Simulation summary

formula & symmetry & case & theory & remark & result \\
\hline
monoclinic SnHf₂SiO₈ & C2/m & - & LDA & without LO-TO splitting & maximum zone-center phonon frequency (no LO-TO splitting) 826 cm⁻¹ \\
CaNi4O8 & R-3m & -1.5% uniaxial strain along [0001], other dimensions held & PBEsol+SOC & - & magnetic moment per atom 0.14 Bohr magnetons per atom \\